We ran HSE06 ΔSCF on r2SCAN+rVV10 geometries on a Mn atom (in C5H5Mn; bonded to 5 C, and to Si of the surface) of the adsorbed product of the step Si-H* + MnCp2 → Si-Mn(C5H5)* + CpH on dimerized Si(100) (2×1) with a monolayer of H, one on each dimer atom (coverage 0.85 per nm²) (remark: not checked against measurements; the product may have lower forms; less sure, as electrons probably drifted into a level that the hole pulls down; about the mean of a spin-split line; less sure for a transition metal in a compound) and found that its core-level Mn 2p3/2 binding-energy shift (relative to Mn bonded to 8 C in gaseous Mn(MeCp)(CO)3) is -0.46 eV.